Simulation summary

According to rev-vdW-DF2, the reaction RuH2(PF3)2* → RuH(PF3)2* + H* on Ru/Si-terminated CsCl-type RuSi(110) has a Ru-H distance in the transition state (breaking bond) of 2.62 Å, a magnitude of the transition state's imaginary frequency (rigid slab) of 164 cm-1, a net Bader charge on the adsorbate in the transition state of -0.38 e and a zero-point correction to the forward barrier of 0.01 eV. According to rev-vdW-DF2, RuH(PF2)(ads) → Ru(PF2)(ads) + H(ads) on the Ru(0001) surface has a Ru-H distance in the transition state (breaking bond) of 2.34 Å, a magnitude of the transition state's imaginary frequency (rigid slab) of 206 cm-1, a net Bader charge on the adsorbate in the transition state of -0.39 e and a zero-point correction to the forward barrier of -0.06 eV. At the rev-vdW-DF2 level, the reaction of adsorbed RuHF4 with adsorbed H to form adsorbed RuF4 and adsorbed H2 on the Al-terminated (100) facet of RuAl shows a Ru-H distance in the transition state (breaking bond) of 2.01 Å, a H-H distance in the transition state (forming bond) of 0.90 Å, a magnitude of the transition state's imaginary frequency (rigid slab) of 614 cm-1, a net Bader charge on the adsorbate in the transition state of -2.90 e and a zero-point correction to the forward barrier of -0.05 eV.